First-principles data

* Ca3TeSeS [P63mc], (10-10) surface: r²SCAN+rVV10 ionization potential (IP) 4.4 eV